When TiBaO3 (P4mm) is measured, the smallest direct gap is 3.13 eV (tetragonal, single crystal, 298 K, from k^2 extrapolation, optical absorption edge). DFT (PBEsol) predicts that tetragonal perovskite TiBaO3 has a theoretical minimum direct band gap of 2.168 eV. DFT-LDA predicts that TaCs3O8 (I-42m) (under biaxial strain of -1.5% in the (110) plane) has a theoretical minimum direct band gap of 3.611 eV. B3LYP predicts that CdHgBr2I2 (P-4m2) (+0.5% uniaxial strain along [110]) has a theoretical minimum direct band gap of 2.453 eV.